We ran r2SCAN on orthorhombic TiHfPb$_{2}$O$_{6}$ (Amm2, #38) (remark: doubtful) and found that its average electron effective mass is 1.18 m0.

We ran optB88-vdW on TiSn4S8Se2 (P3m1) (remark: doubtful: the gap is so narrow that the bands may be inverted) and found that its average electron effective mass is 0.47 m0.